Computed values

## Ti–Tl pair (neutral atoms, isolated), lowest electronic state found, head-on collision, by centre-of-mass energy
scalar-relativistic Hartree-Fock results
remark: not checked against measurements
distance of closest approach (at 300 eV): 0.889 Å
distance of closest approach (at 1000 eV): 0.650 Å
distance of closest approach (at 3000 eV): 0.462 Å

## Ru–Pb pair (neutral atoms, isolated), lowest electronic state found, head-on collision, by centre-of-mass energy
scalar-relativistic ωB97M-V results
remark: not checked against measurements; lacks spin-orbit coupling, which matters here
distance of closest approach (at 1 eV): 2.026 Å
distance of closest approach (at 3 eV): 1.933 Å
distance of closest approach (at 10 eV): 1.760 Å
distance of closest approach (at 30 eV): 1.537 Å
distance of closest approach (at 100 eV): 1.259 Å

## P–S pair (neutral atoms, isolated), lowest electronic state found, head-on collision, by centre-of-mass energy
scalar-relativistic LDA results
remark: not checked against measurements
distance of closest approach (at 1 eV): 1.457 Å
distance of closest approach (at 3 eV): 1.416 Å
distance of closest approach (at 10 eV): 1.315 Å
distance of closest approach (at 30 eV): 1.153 Å
distance of closest approach (at 100 eV): 0.895 Å
distance of closest approach (at 300 eV): 0.635 Å

## Cr–Mo pair (neutral atoms, isolated), lowest electronic state found, head-on collision, by centre-of-mass energy
scalar-relativistic Hartree-Fock results
remark: not checked against measurements
distance of closest approach (at 3000 eV): 0.4081 Å